DFT results

At the HSE06 hybrid DFT level, the niobium iridium silicide NbIrSi (F4̄3m) shows a bulk modulus of 227 GPa.